| Formula | Symmetry | System | Functional | Result |
|---|---|---|---|---|
| Al2AsP(010) surface | Pmc2_1 | t_film = 20.4 Å | PBE+D3(BJ) | electron affinity 3.85 eV |
| N2WZr(11-20) surface | P-6m2 | t_film = 3.6 Å | GGA-PBEsol | surface energy 1.52 J/m2 |